DFT results

bare TiN(100), reaction MoO2Cl2 → MoO2Cl* + Cl* at a full inhibitor layer of hexafluoroacetylacetone (enol) (bound by Hhfac → C5HO2F6* + ½ H2; 2.8 per nm²), less one molecule per cell,, 1.78 nm² cell, gas at 10 Pa | transition-state theory on optB88-vdW//r²SCAN+rVV10 (remark: not checked against measurements; its electronic state is in doubt; with estimated vibrations) | log10 of the forward rate constant from the adsorbed state (s⁻¹) at 400 °C: 8.2
amorphous TiO2 surface with an OH density of 4.1 nm⁻² and chemisorbed O-MoO2(acac)* formed when MoO2(acac)2 reacts at O-H* and releases Hacac, reaction MoO2(acac)* + H2 → MoHO2* + Hacac, supercell area of 1.46 nm² | r²SCAN+rVV10 (remark: one patch of a glass that a learned potential made; the precursor's own reaction is doubtful) | d_TS(H–O) of the bond formed in the reaction: 1.46 Å | d_TS(Mo–H) of the bond formed in the reaction: 1.97 Å | transition-state distance of the cleaved H-H bond: 0.85 Å | Mo-O interatomic distance at the TS geometry (shorter of two bonds broken in the reaction): 1.93 Å | molybdenum–oxygen distance in the transition state for the longer of the two such bonds broken in the reaction: 3.56 Å | TS imaginary frequency (lower bound): 373 cm^-1